dielectric-dependent hybrid r2SCAN run on SiC (P63mc (4H)) finished: calculated energy gap = 3.51 eV
dielectric-dependent hybrid r2SCAN run on beryllia (P63mc, hexagonal) finished: calculated energy gap = 11.76 eV [lab value: BeO (wurtzite, P63mc): band gap 10.59 eV]